Calculated properties

a C dangling bond (backed by three Si, a C adatom on the hollow site) near the interface of SiO2 on the polar faces of 4H-SiC (model 3), 0.4 Å into the amorphous SiO2 from interface 1, the Si face, (0001), of 4H-SiC against SiO2 by HISS (remark: one site in one model; the same calculation in HSE06 missed its lab check) → effective correlation energy U for defect charge q = 0 2.29 eV
InGaZnO4 (amorphous, low density, 5.24 g/cm³), O atom (bonded to 3 In and 1 Ga at 1.87 to 2.34 Å), melt-quench model no. 6, without defects by DFT-r2SCAN (remark: such values missed their lab check; a learned potential made the glass) → ¹⁷O C_Q 1.73 MHz, quadrupolar asymmetry 0.85